## Si(111), with one CH3 on each top Si atom, recoil ejection of H from the surface, T = 0 K, cell area A = 1.15 nm², outward recoil ⊥ surface, outermost H bound to 1 surface C
r²SCAN results
remark: this method missed its lab check on differences between elements' cohesive energies
rigid dissociation energy for loss of neutral H (no atoms relaxed): 4.62 eV

## InGaZnO$_{4}$ in the amorphous state, O atom (bonded to 2 In and 1 Ga; 3.00 Å from the defect) at interstitial H (charge -1; as a hydroxyl; nearest metals Zn at 2.4 Å, Zn at 2.5 Å, In at 2.6 Å, Zn at 3.0 Å and Ga at 3.4 Å)
LAK on r²SCAN geometries results
remark: such values missed their lab check; a learned potential made the glass; metals trap two of the electrons, and in HSE06 such forms are almost never as stable as charge +1
¹⁷O quadrupole coupling C_Q (eQV_zz/h): 3.52 MHz

## interstitial H near the interface of Al2O3 on As-terminated In0.5Ga0.5As(001), 9.2 Å into the In0.5Ga0.5As from interface 1, the upper As-terminated (001) face of In0.5Ga0.5As against Al2O3, bonded to 1 As + 1 In at charge +1, bonded to 1 Ga at charge -1
r²SCAN results
remark: one site in one model; its depth differs with its charge; the same calculation in HSE06 missed its lab check
effective correlation energy U (negative for negative-U behavior), charge state 0: -0.59 eV

## amorphous Al$_{2}$O$_{3}$ surface with an OH density of 7.2 nm⁻², reaction HfCp2Me2 → Hf(C5H5)2Me* + Me* (HfCp2Me2 = bis(cyclopentadienyl)dimethylhafnium), cell footprint 1.11 nm², gas pressure set to 10 Pa
transition-state theory on r²SCAN+rVV10 results
remark: this method missed its lab check on sticking probabilities; includes a surface proton's move; one patch of a glass that a learned potential made; other bonds change too; the slab has a lower form; with estimated vibrations
lg(A/s⁻¹) for the forward reaction of the adsorbed reactant, T = 250 °C: 13.0
log10(k/s⁻¹) from the adsorbed state at 250 °C: 2.3